{"compound": "Si0.5Ge0.5(100)-2×1 capped with one H per dimer atom", "system": "etch step (*Ge)(*GeH)(*Si)SiH + H2O(g) → (*Ge)(*GeH)(*Si)Si(OH) + H2(g) (H2O replacing H), 1.22 nm² cell, Si site starting with bonds of 1.49 Å to H, 2.36 Å to another Si, and 2.40 and 2.45 Å to Ge", "method": "RPBE//r2SCAN+rVV10", "remark": "not checked against measurements; one random arrangement of the alloy", "reactant adsorption energy before reaction (negative means binding) [eV]": 0.12, "reaction energy ΔE = E(separated products) − E(separated reactants) [eV]": -0.41, "energy change from the separated reactants to the products as adsorbed, desorption not included [eV]": -0.36, "product desorption energy [eV]": -0.05}
{"compound": "amorphous InGaZnO4 quenched at 3 K/ps", "system": "O atom (bonded to 2 In, 1 Ga and 1 Zn; 2.88 Å from the defect) at interstitial H (charge -1; as H on metal; nearest metals Zn at 1.7 Å, In at 1.8 Å, In at 2.8 Å, Ga at 3.3 Å and Zn at 3.5 Å)", "method": "r2SCAN", "remark": "such values missed their lab check; a learned potential made the glass; usually not the lowest form at this charge; the sign means little, as η is near 1", "nuclear quadrupole coupling constant C_Q of ¹⁷O [MHz]": -2.54, "asymmetry parameter η of the electric field gradient tensor": 0.92}
{"compound": "Rh(111) with 9.1 F/nm² on the terrace", "system": "etch step *RhF + *F → RhF2(g) (the Rh is an adatom, and takes F from the terrace), 0.99 nm² surface cell", "method": "RPBE//r2SCAN+rVV10", "remark": "not checked against measurements; its electronic state is in doubt; r2SCAN+rVV10's magnetism here may be an artefact; the open-shell product is less sure", "product desorption energy [eV]": 0.85, "desorption energy of the gaseous product relative to its most stable adsorbed state found [eV]": 1.07}
{"compound": "the reaction CH3CNC* + O* → CH2CNC* + OH* on Ru(10-15)", "method": "rev-vdW-DF2", "remark": "this method missed its lab check", "barrier height from the separately adsorbed reactants [eV]": 1.63}
{"compound": "a single Cu adatom on one layer of pseudomorphic Ag on Pt(111)", "method": "transition-state theory on PBEsol", "remark": "not checked against measurements; the added element's arrangement is assumed; only a scale, as the barrier is under 3 kT", "rate constant k_hop(100 °C) per path, easiest direction [s⁻¹]": 1.4e+11, "rate constant k_hop(250 °C) per path, easiest direction [s⁻¹]": 3e+11, "rate constant k_hop(400 °C) per path, easiest direction [s⁻¹]": 4.6e+11}
{"compound": "anatase TiO2 supercell of 16 formula units with 2 Ti replaced by Al and 1 O vacancy", "system": "one SQS realization, zero-stress geometry, s.g. P1", "method": "r2SCAN+rVV10", "remark": "not checked against measurements", "O weight at the valence band maximum (VBM)": 0.96, "Ti-projected weight of the conduction band edge": 0.95, "O-projected weight of the conduction band edge": 0.05}
{"compound": "wurtzite AlN with Ca on 12.5% of the cation sites and Ge on 12.5% of the cation sites", "system": "stress-free, one quasi-random Al36Ca6Ge6N48 cell", "method": "r2SCAN", "piezoelectrically stiffened longitudinal sound velocity along the c axis [km/s]": 9.63}
{"compound": "c-silicon", "system": "aluminum–aluminum defect pair (Al(Si)–Al(Si)), charge -1, spin 1/2, about D3d symmetry, nucleus: Si with 3 Si at 2.34 to 2.35 Å and 1 Al at 2.40 Å, 2.4 Å from the atom with the most spin, mean of 6 alike", "method": "HSE06", "Voronoi atomic spin population ρ [electrons]": 0.026, "Ns↑ − Ns↓ in the atom's PAW sphere [electrons]": 0.001, "p contribution to the site's PAW-sphere spin magnetisation [electrons]": 0.007, "d contribution to the site's PAW-sphere spin magnetisation [electrons]": 0.002}
{"compound": "bare (111)-oriented iridium surface", "system": "Si atom (in CH3Cl2Si; bonded to C and 2 Cl, and to Ir of the surface) of reacted SiMeCl3 (split into CH3Cl2Si (on Ir) and Cl (on Ir)), θ = 0.98 nm⁻²", "method": "RPBE ΔSCF on r2SCAN+rVV10 geometries", "remark": "not checked against measurements; other products may be lower", "core-level Si 2p3/2 binding-energy shift (relative to Si bonded to C and 3 Cl in gaseous SiMeCl3, after adding the adsorbate-free surface's work function) [eV]": -2.89}
{"compound": "the reaction Mo(C2H5)F4* → Mo(C2H4)F4* + H* on Mo(110)", "method": "harmonic transition-state theory on RPBE//rev-vdW-DF2", "log10(k1/s⁻¹), forward step, T = 200 °C": 7.9, "log10(k1/s⁻¹), forward step, T = 300 °C": 8.8, "log10(k1/s⁻¹), forward step, T = 400 °C": 9.4, "base-10 logarithm of the per-site reverse rate constant in s⁻¹ at 300 °C and unit coverages": 2.5}
{"compound": "sinoite (disilicon dinitride oxide)", "system": "vacancy–nitrogen defect pair (V(O)–N(O)), charge +2, spin 1/2, about Cs symmetry, nucleus: N with 2 Si at 1.68 Å, part of the defect and with the most spin", "method": "HSE06", "¹⁴N isotropic hyperfine coupling constant [MHz]": 26.7, "dipolar hyperfine coupling T of ¹⁴N (A∥ = A_iso + 2T) [MHz]": 37.6, "quadrupolar coupling constant CQ for nitrogen-14 [MHz]": 5.45, "ηQ": 0.56, "Voronoi atomic spin population ρ [electrons]": 0.817, "Ns↑ − Ns↓ in the atom's PAW sphere [electrons]": 0.020}
{"compound": "titanium monosilicide (TiSi)", "space_group": "Pnma", "system": "nitrogen interstitial defect", "method": "LAK + defect scattering theory", "remark": "not checked against measurements; only the initial slope, as a whole at.% may add far less", "Tr(Δρ0)/(3c) (c → 0) [μΩ cm per at.%]": 82.9}
{"compound": "M-phase (P21/c) ZrO2 (100) film with 6 layers of metal ions and vacuum on both sides", "system": "2 O adsorbed as peroxide per 28 Å² cell on each surface", "method": "one-shot HSE06 on r2SCAN+rVV10 orbitals and geometries", "remark": "this method missed its lab check; the k-mesh can miss a band edge", "ionisation energy I from bulk Ev (mean of top and bottom faces) [eV]": 9.86}
{"compound": "dissociative electron capture by gaseous AuCl(NH3) to form the AuCl⁻ anion and neutral NH3", "method": "ωB97M-V//ωB97X-D3(BJ)", "remark": "not checked against measurements", "thermochemical threshold at 0 K [eV]": -0.11}
{"compound": "substitutional Ni on one Si site 4.4 Å below the Si-terminated (112) surface of tetragonal WSi2", "method": "RPBE on rescaled rev-vdW-DF2 geometries", "remark": "the same calculation in rev-vdW-DF2 missed its lab check on pure metals", "formation energy of substitutional Ni with respect to elemental solid Si and ferromagnetic bulk Ni [eV]": 1.39}
{"compound": "C54 titanium disilicide", "space_group": "Fddd", "system": "diffusion of titanium-site chromium via titanium vacancies, path: the lowest for long-range travel along one line", "method": "RPBE", "remark": "a rival form or path lies close; not checked against measurements", "ΔVm (> 0 if the migration barrier rises under compression) [Å^3]": 9.8, "dE_m/dε for in-plane biaxial strain, (001) plane (ε > 0 in tension) [meV/%]": -129, "strain derivative of the migration barrier for uniaxial stress along [100] (tensile strain positive) [meV/%]": -53}
{"compound": "3C-silicon carbide", "system": "copper interstitial defect, charge state +1, free-carrier scattering neglected, defect concentration 1 × 10²⁰ cm⁻³, T = 300 K, RTA", "method": "PBEsol (partly with r2SCAN force constants) + T-matrix and Boltzmann transport", "remark": "the same calculation in r2SCAN missed its lab check on dopants that give free carriers; the defect's scattering is probably a little low; may not be converged in the phonon mesh", "vibrational frequency below which modes carry 50% of the phonon heat flux [THz]": 2.7, "phonon mean free path ℓ at which the normalised accumulated κ is 50% [nm]": 810}
{"compound": "near-interface Si dangling bond (back bonds: 2 N, 1 O) in Si4O5N2 on Si(001)", "system": "1.9 Å into the amorphous Si4O5N2 from interface 1, total charge 0, reaction: Si-H + HCl → Si-Cl + H2", "method": "HISS", "remark": "one path at one site in one model; not checked against measurements", "activation barrier in the forward direction [eV]": 2.04, "reverse energy barrier [eV]": 2.27, "reaction energy ΔEr (EFS − EIS) [eV]": -0.24}
{"compound": "gaseous TiCl3(O2CH)", "system": "name: trichloro(formato)titanium", "method": "ωB97X-D3(BJ)", "θ_min(Cl–Ti–O) [deg]": 90, "max. bond angle Cl-Ti-O [deg]": 153, "∠O–Ti–O [deg]": 63}
{"compound": "cluster of 3 Ag atoms on pristine, unpassivated wurtzite ZnO(10-10)", "system": "lowest-energy structure lying parallel to the surface", "method": "r2SCAN+rVV10", "r_min(Ag-Ag) within the cluster [Å]": 2.69, "shortest bond length to surface O [Å]": 2.30, "Q_Bader of the cluster [e]": 0.42, "net spin magnetisation of the cluster by Hirshfeld partitioning [Bohr magnetons]": 0.5, "cluster adhesion energy referenced to the unrelaxed gas-phase cluster in its supported shape (positive means bound) [eV]": 3.42}
{"compound": "one extra H2O molecule (intact or dissociated into two OH groups) in amorphous In-Ga-Zn-O (In:Ga:Zn = 1:3:2)", "system": "at a site beside a void where it rests at charge 0 as two hydroxyls, with O bonded to Zn at 1.94 Å, In at 2.14 Å, Zn at 2.39 Å, and O bonded to Zn at 2.04 Å, In at 2.18 Å, In at 2.42 Å", "method": "HISS", "remark": "a learned potential made the glass; not checked against measurements, and a related check on crystals missed; one site in one model", "dissociation energy ΔE_diss (intact molecule → two hydroxyls) [eV]": -0.60}
{"compound": "wurtzite GaN", "space_group": "P63mc", "system": "Gd on Ga's site, with the pure elements as reservoirs", "method": "rev-vdW-DF2 with HSE06 band edges", "remark": "not converged with the cell's size; the guest's 4f shell is frozen; not checked against measurements", "formation energy (EF = Eg/2) [eV]": -0.37, "favoured charge state with the Fermi energy at the middle of the band gap [e]": 0.00}
{"compound": "amorphous In-Zn oxide (In:Zn = 1:1)", "system": "O atom (bonded to 2 In and 2 Zn; 3.89 Å from the defect) at interstitial H (charge +1; as a hydroxyl; nearest metals In at 2.5 Å, In at 2.7 Å, In at 2.7 Å, Zn at 2.8 Å and Zn at 2.9 Å)", "method": "r2SCAN", "remark": "not checked against measurements; a learned potential made the glass; includes a lasting rearrangement of the glass; without the cell's charged background, about 0.2 eV higher per unit of positive charge; with the core hole its sign may differ", "initial-state O 1s binding energy relative to the average for oxygen in the defect-free film [eV]": 0.48, "initial-state O 1s core-level binding energy shift relative to the same atom in the defect-free structure [eV]": -0.05}
{"compound": "Zn/Zr co-doped rocksalt AlN with 4.17% Zn and 4.17% Zr on the cation sites", "system": "zero external stress, random alloy modelled by one Al44Zn2Zr2N48 SQS", "method": "r2SCAN", "remark": "the same calculation in r2SCAN+rVV10 missed its lab check", "energy relative to the wurtzite phase [meV per formula unit]": 356.6}
{"compound": "hydrogenated a-SiCN containing 39 atom % H (Si36N22C28H54 supercell)", "system": "one CH4 molecule, energetically preferred site in one glass model, centered 2.81 Å from the nearest atom of the unperturbed network, closest approach H–H at 2.33 Å", "method": "r2SCAN on r2SCAN+rVV10 geometries", "remark": "not checked against measurements; the glass is a bond-switching model", "E(host + dissolved gas) − E(host) − E(free gas) [eV]": -0.09}
{"compound": "amorphous SiO2 surface with an OH density of 4.1 nm⁻²", "system": "reaction APTES → SiC9H23NO3(H)* (in which the surface's O-H bond parts, with what it took from the surface in brackets; APTES = (3-aminopropyl)triethoxysilane), 1.45 nm² supercell", "method": "ωB97M-V//r2SCAN+rVV10", "remark": "not checked against measurements; one patch of a glass that a learned potential made; the slab has a lower form", "ΔE, separated reactants → adsorbed products [eV]": -1.87}
{"compound": "the gas-phase dissociative electron attachment e⁻ + ZrMeF3 → ZrMeF2 + F⁻", "method": "r2SCAN-D4//ωB97X-D3(BJ)", "remark": "not checked against measurements", "thermochemical threshold at 0 K [eV]": 3.55}
{"compound": "one Ag atom on free-standing monolayer 1T-TiS2 with two S vacancies, one in each face and as close as they can be", "system": "where it lands, in a periodic sheet of 46 atoms", "method": "r2SCAN+rVV10", "adatom-side work function [eV]": 5.44}
{"compound": "monoclinic hafnium oxide", "space_group": "P21/c", "system": "substitutional calcium on the hafnium site, spin state with total moment 0 μB for defect charge 0 and 1 μB for defect charge -1, metastable form of the defect at charge -1", "method": "DD-r2SCAN", "remark": "one charge is never the lowest (negative U); the host also self-traps holes; such values missed their lab check", "vertical hole photoionization energy of the defect in charge state 0 [eV]": 6.24}
{"compound": "a free-standing (110) film of 8 cation layers cut from cubic (fluorite, Fm-3m) CeO2", "system": "with 2 H2O taken up on each face per 42 Å² cell", "method": "one-shot HSE06 on r2SCAN+rVV10 orbitals and geometries", "remark": "not checked against measurements; sensitive to the arrangement of H; one-shot gaps come out too wide in this compound; the k-mesh can miss a band edge", "electron affinity averaged over both surfaces [eV]": 1.83, "calculated energy band gap (counting any surface states) [eV]": 4.4}
{"compound": "CH3C(CH2)CH2 adsorbed on Al-terminated RuAl(100)", "method": "rev-vdW-DF2", "nearest-neighbour C_ads–Al_surf distance [Å]": 2.21, "d_max(C-C) within the adsorbate [Å]": 1.50}
{"compound": "an O vacancy near the interface of amorphous Al2O3 on amorphous SiO2", "system": "3.0 Å into the amorphous SiO2 from interface 2, at a site bonded to 2 Si, Fermi level at the VBM of amorphous Al2O3, against O2 molecules", "method": "HSE06", "remark": "one site in one model; not checked against measurements", "formation energy, charge state +1 [eV]": 3.28, "formation energy, charge state 0 [eV]": 5.45}